Calculated properties

- ordered Mg1.5Zn0.5Hf2Co3 [Pm]: r²SCAN average distance from the Zn site to its 13 nearest neighbors 2.766 Å